DFT results

## Ba2LaRhO6 [Fm-3m], (110) surface, 6.0 Å film
r2SCAN+D3(BJ) results
remark: doubtful: it includes the strain energy of another functional's geometry
surface energy: 1.17 J/m2

## SrCa2Te3 [Immm], (001) surface, 13.6 Å film
DFT-r2SCAN results
surface energy: 0.71 J/m2

## CaZnP [C2/m], (100) surface, 9.6 Å film
PET-OMat-S (machine-learned potential) results
surface energy: 0.77 J/m2

## (110) LaY₄Au₅ surface [P4/mmm], 10.0 Å thick
HISS results
remark: doubtful: it includes the strain energy of another functional's geometry
surface energy: 1.01 J/m2

## (101) Mn₃Fe₄ surface [I4/mmm], 8.2 Å thick
DFT-PBEsol results
surface energy: 3.18 J/m2

## Cd2HgS3 [Cmc21], (010) surface, 10.8 Å film
Stillinger-Weber (force field) results
surface energy: 0.72 J/m2

## (101) La₅Ag₄Al surface [P4/mmm], 11.0 Å thick
DFT-r2SCAN results
surface energy: 1.04 J/m2

## (100) SrIrBN surface [P4/nmm], 13.1 Å thick
DFT-PBEsol results
surface energy: 1.68 J/m2

## (11-20) K₂PbSnAs₂ surface [P3m1], 6.3 Å thick
PET-MAD-S 1.6+D3(BJ) (machine-learned potential) results
surface energy: 0.54 J/m2

## (101) MoCu surface [P4/mmm], 8.7 Å thick
DFT-PBEsol results
surface energy: 2.36 J/m2

## (110) ordered Hf₀.₅Zr₁.₅Au surface [P4mm], 6.9 Å thick
SevenNet-l3i5 (machine-learned potential) results
surface energy: 1.19 J/m2

## Pt2Pd [I4/mmm], (110) surface, 9.8 Å film
r2SCAN+D3(BJ)-ATM results
surface energy: 2.21 J/m2

## (101) Nb₃Si₂ surface [P4/mbm], 7.7 Å thick
DFT-HSE06 results
remark: doubtful: it includes the strain energy of another functional's geometry
surface energy: 2.72 J/m2

## (010) IrTe₅ surface [C2/m], 4.1 Å thick
DFT (LDA) results
remark: doubtful: it includes the strain energy of another functional's geometry
surface energy: 0.57 J/m2

## (110) NbRhSb surface [F-43m], 10.9 Å thick
DFT-HSE06 results
remark: doubtful: it includes the strain energy of another functional's geometry
surface energy: 1.10 J/m2

## Hf4PdCu [P4/mmm], (110) surface, 4.5 Å film
N12 results
remark: doubtful: it includes the strain energy of another functional's geometry
surface energy: 2.01 J/m2

## (100) V₁₀Mn surface [C2/m], 13.7 Å thick
r2SCAN+rVV10 results
surface energy: 3.29 J/m2

## (001) SrIr₄In₆ surface [I-42m], 5.0 Å thick
DFT-r2SCAN results
surface energy: 1.40 J/m2

## (100) Ni₂HfGe₂ surface [P4/nmm], 5.6 Å thick
WC results
remark: doubtful: it includes the strain energy of another functional's geometry
surface energy: 1.89 J/m2

## ScPd7Ga2 [I4/mmm], (100) surface, 8.0 Å film
DFT-PBEsol results
surface energy: 1.72 J/m2

## (100) KAuBr₃ surface [C2/m], 10.8 Å thick
DFT-PBEsol results
surface energy: 0.13 J/m2

## (11-20) CaIrGaAl surface [R3m], 17.1 Å thick
DFT-PBEsol results
surface energy: 1.37 J/m2

## Co3NiSiGe [Pmn21], (100) surface, 7.4 Å film
DFT-PBEsol results
surface energy: 2.40 J/m2

## (110) WPd₅Cu₄ surface [P4/mmm], 5.9 Å thick
HISS results
remark: doubtful: it includes the strain energy of another functional's geometry
surface energy: 1.67 J/m2

## (100) YCoSn surface [Pnma], 14.4 Å thick
DFT-PBEsol results
surface energy: 1.53 J/m2

## (110) NbW₂Mo surface [Fm-3m], 11.2 Å thick
DFT-HSE06 results
remark: doubtful: it includes the strain energy of another functional's geometry
surface energy: 3.37 J/m2

## CaLaCuGa [F-43m], (110) surface, 5.1 Å film
HSE12s results
remark: doubtful: it includes the strain energy of another functional's geometry
surface energy: 0.78 J/m2

## (100) Ag₇Cu surface [Cmmm], 19.4 Å thick
DFT-r2SCAN results
surface energy: 1.12 J/m2

## SrRuSi3 [I4mm], (100) surface, 6.3 Å film
HSEsol results
remark: doubtful: it includes the strain energy of another functional's geometry
surface energy: 1.19 J/m2

## LiMgBN2 [I-4m2], (100) surface, 7.6 Å film
revTPSS results
remark: doubtful: it includes the strain energy of another functional's geometry
surface energy: 0.70 J/m2

## La3Pt3Ni [Imm2], (100) surface, 10.1 Å film
DFT-r2SCAN results
surface energy: 1.18 J/m2

## Zr4AlAs [P4/mcc], (101) surface, 8.4 Å film
DFT-PBEsol results
surface energy: 1.92 J/m2